DFT results

With PBE0-D3(BJ), we obtain for the gas-phase reaction GaMe3(AsH3) → GaMe3 + AsH3 a R(Ga-As_LG) in the reactant, LG = leaving group of 2.795 angstrom, a total Mayer-Wiberg bond order to the leaving ligand of 0.39, a relaxed force constant of the bond that breaks of 21 N/m, a Bader fragment charge of the leaving ligand before dissociation of 0.09 e and a ΔE_elec for dissociation into unrelaxed fragments of 38 kJ mol⁻¹.